First-principles data

[r²SCAN+rVV10] MgIn4Sn (space group P-6m2): atomic volume = 25.0 Å³ per atom
[r2SCAN meta-GGA] MoNi14Si (space group P4/mmm) (remark: the magnetic order is undecided): highest magnetic moment on any atom = 0.92 μ_B, μ_0M_s = 0.00 T, abs((N_↑ − N_↓)/(N_↑ + N_↓)) at E_F = 0.00 %, energy by which FM order is favored over the best competing order = -3 meV per magnetic atom
[HSE06 hybrid DFT] antimony pentoxide (space group C2/c): E_form = -1.21 eV per atom; vs experiment: formation enthalpy -1007.5 kJ/mol
[r²SCANh] Sr5Ge2Te2 (space group Cmce): theoretical minimum direct energy gap = 1.53 eV, theoretical band-gap energy (incl. SOC) = 1.50 eV, D_calc = 4.67 g/cc, decomposition energy ΔE_d (compound minus competing phases) = -19 meV per atom